Q: What does r²SCAN+rVV10 give for RuAl(110) on C-ended MoC(0001) (tungsten carbide structure)?
A: The work of separation is 5.90 J/m², the work of adhesion (at most twice the metal's surface energy) is 5.40 J/m², the contact angle is 0 degrees and the spacing is 1.51 Å.

Task: estimate the r²SCAN+rVV10 result for AgAlS2 (101) covered by AlP (110).
Answer: work of separation 0.854 J/m², shortest distance across 2.35 Å and interface dipole 0.270 eV